Simulation summary

YGaS3 in Ama2, #40 | r2SCAN+rVV10 | average electron effective mass: 0.62 mₑ
K2MoO2S2 in C2/c | r2SCAN+rVV10 | average electron effective mass: 1.40 mₑ
MnAl2O4 in Imma, #74 | r2SCAN+U | average electron effective mass: 0.38 mₑ
NaLa3SiS7 in P63 | r²SCAN | average electron effective mass: 1.20 mₑ
K2MgSnO4 in I-4, #82 | r²SCAN | average electron effective mass: 0.45 mₑ
Fr2KNbTe4 in I-42m, #121 | r2SCAN+rVV10 | average electron effective mass: 0.91 mₑ
RbNpSnTe3 in P21/m, #11 | r2SCAN+rVV10 | average electron effective mass: 0.35 mₑ
rhombohedral LaCuO3 | r²SCAN | average electron effective mass: 1.30 mₑ